LaRhGe2 (Cmcm) was studied in r2SCAN, where its energy of formation equals -0.93 eV per atom.
Within r2SCAN, Rh5Pb3 (Pbam) is found to have a volume of 17.2 Å³ per atom.
La2SbH3 (P-3m1) was studied in r2SCAN, where its density equals 6.01 g/cm³, its energy above competing phases equals 20 meV/atom and its cohesive energy equals 3.85 eV/atom.
OsTe2 (Pnnm) was studied in r2SCAN, where its energy of formation equals -0.15 eV per atom.
ZrZn2In (P4/mmm) was studied in r2SCAN, where its volume equals 18.1 Å³ per atom.
Within r2SCAN, Fe4O5 (Cmcm) is found to have a flatness of the equilibrium shape of 1.144.
Within r2SCAN+rVV10, a (11-1) slab of baddeleyite-type HfO2 is found to have a surface energy of 1.49 J/m².
The (105) surface of Ta2Mo (I4/mmm) was studied in r2SCAN+rVV10, where its surface energy equals 3.27 J/m².
Hf3Te2 (I4/mmm) was studied in r2SCAN+rVV10, where its density equals 10.60 g/cm³, its energy above competing phases equals -31 meV/atom, its cohesive energy equals 5.72 eV/atom and its states at Fermi level equals 0.38 per eV per atom.
Li2Cu3Si (R-3m) was studied in r2SCAN, where its volume equals 13.2 Å³ per atom.
A (110) slab of inverse Heusler Fe2CoSi (F-43m) (slab: large) was studied in RPBE, where its adsorption energy of C by RPBE equals 1.56 eV, its adsorption energy of O by RPBE equals -0.37 eV and its adsorption energy of C less that of O by RPBE equals 1.933 eV.
Within RPBE, the (20-1) surface of Sc7Mg5 (Cm) is found to have an adsorption energy of H by RPBE of -1.00 eV.
Within r2SCAN, a neutral O vacancy defect (Vac_O) in BaPr2PdO5 (P4/mbm) (remark: 4f moments left out) is found to have a change of the net moment by a vacancy of 0.00 μB.
Within r2SCAN+rVV10, a neutral In vacancy in MgIn2S4 (Fd-3m) is found to have a change of the net moment by a vacancy of 1 μB.
Cs2Mg3SnP4 (Cm) was studied in r2SCAN+rVV10, where its bulk modulus equals 39 GPa.
FeTiO3 (Cc) was studied in r2SCAN+U (remark: the crystal is unstable), where its energy to give off O2 equals 5.86 eV per molecule.
DyMn2O5 (Pbam) was studied in r2SCAN+U, where its shear modulus equals 92 GPa and its Young's modulus equals 235 GPa.
Within r2SCAN, Ba2ThS6 (P4_2/nmc) is found to have a shear modulus of 13 GPa and a Young's modulus of 35 GPa.
Within r2SCAN, NiPdGe (Pnma) is found to have a volume of 13.4 Å³ per atom.
NdMg5Ni (Cmcm) was studied in r2SCAN (remark: 4f moments left out), where its net moment equals 0.00 μB per atom.
A (321) slab of TiBi2 (I4/mcm) was studied in r2SCAN, where its surface energy equals 0.71 J/m².
Within RPBE, a (0001) slab of Zr2InN (P6_3/mmc) (remark: on the Zr side of (0001), nearest to Zr) is found to have a barrier to splitting gaseous N2 in RPBE of 0.01 eV.
LiInF4 (Pbcn) was studied in HSE06, where its calculated least direct gap equals 6.64 eV, its calculated band gap with spin-orbit coupling equals 6.64 eV, its density equals 4.65 g/cm³ and its energy above competing phases equals -7 meV/atom.
Ba24Mn7AlO40 (I-4m2) was studied in r2SCAN+U, where its volume equals 17.3 Å³ per atom.